When iron substituting for hafnium in hafnon (hafnium orthosilicate) (charge 0, spin 3, about C1 symmetry, nucleus: Fe with 6 O at 1.99 to 2.14 Å, part of the defect and with the most spin) is calculated with PBEsol on HSE06 geometries (remark: the ground state is unsure; not a gapped ground state in this method), the atomic spin population (Voronoi partitioning) is 4.119 electrons.
When aluminum substituting for hafnium next to niobium substituting for hafnium in monoclinic hafnium dioxide in No. 14 (charge -1, spin 1/2, about C1 symmetry, nucleus: Hf with 7 O at 2.03 to 2.25 Å, 3.38 Å from the atom with the most spin) is calculated with DD-PBE0 on HSE06 geometries (remark: hardly checked against measurements for such a metal; the isotropic part lacks core polarization), the ¹⁷⁷Hf Fermi contact hyperfine interaction is 21.7 MHz and the axial part (A∥ − A_iso)/2 of the ¹⁷⁷Hf hyperfine tensor is 0.49 MHz.
When a dangling bond of Ge3≡Ge• type near the Ge(001)/Al₂O₃ interface (0.6 Å into the Ge from interface 2, the lower (001) face of Ge against Al2O3, total charge -1, reaction: Ge-H + H in a bond of the channel → bare Ge + H2) is calculated with HISS (remark: one path at one site in one model; the bonds that change differ from those named; the products have a lower arrangement; not checked against measurements), the reverse barrier is 1.26 eV and the energy of the final state relative to the initial state is -0.42 eV.
We ran DFT-r2SCAN on an O vacancy with added H and OH near the interface of Si4O5N2 on Si(001) (0.3 Å into the a-Si₄O₅N₂ from interface 1) (remark: one site in one model; its depth differs with its charge; this method missed its lab check) and found that its relaxed O-H bond length, charge 0 is 0.966 Å, its oxygen–hydrogen harmonic stretching wavenumber, charge state 0 is 3654 cm⁻¹, its anharmonic O-H stretch LVM frequency, charge state 0 is 3422 cm⁻¹, its harmonic O–D stretching frequency, charge state 0 is 2660 cm⁻¹ and its anharmonic stretch wavenumber of the O-D bond, charge 0 is 2537 cm⁻¹.